Computed values

The (001) facet of GaRh6Sc5 in Immm, no. 71 (thickness t = 20.0 Å) was studied in r²SCAN+SOC (remark: doubtful: it includes the strain energy of another functional's geometry), where its γ_surf equals 1.88 J/m2. Within r²SCAN, Cu2RhCo3Mo2 in C222, no. 21 is found to have an average distance d_avg from Co to the 12 nearest atoms of 2.580 angstrom. Within r²SCAN, Co2Fe7WVTi in Cm, no. 8 (remark: doubtful) is found to have a magnetic moment of 1.05 Bohr magnetons per atom. Within GGA-PBEsol, F substituting for O (site 2 of 3) in BiAlB2O6 in C2 (1 in 24) is found to have a lattice constant a of 7.168 angstrom, a unit cell dimension b of 6.020 angstrom, a c of 7.034 angstrom, an average distance from the impurity site to its closest neighbour of 1.480 angstrom and a ΔV_atom/V_atom of 2.499 %.